Calculated properties

formula, functional, remark, thermochemical threshold at 0 K [eV]
the gas-phase dissociative ionization e⁻ + FeBr2(CO)2 → FeBr2(CO) + CO⁺ + 2 e⁻, CCSD(T)//ωB97X-D3(BJ), not checked against measurements, 14.60